DFT results

Calculations on Cs2LiInCl6 (Fm-3m) with r2SCAN yield a r2SCAN starting-point direct band gap of 3.55 eV.